First-principles data

HSE run on N incorporated in place of trivalent C (bonded to three Si) near the interface between SiO₂ and basal-plane 4H-SiC, depth 0.9 Å in the 4H-SiC, SiO₂ on C-face (000-1), interface 2 (remark: one site in one model; not checked against measurements) finished: passivation reaction energy (negative if exothermic) exchanging atoms with N2 molecules and graphite (Fermi level at mid-gap of 4H-SiC) = -3.20 eV
PBEsol on HSE06 geometries run on c-Si, B_Si–Niᵢ complex, charge 0, spin 1/2, about Cs symmetry, nucleus: Si with 4 Si at 2.35 to 2.37 Å, 4.68 Å from the atom with the most spin (remark: another electronic state than HSE06's) finished: net spin on the atom (in its Voronoi cell) = 0.009 electrons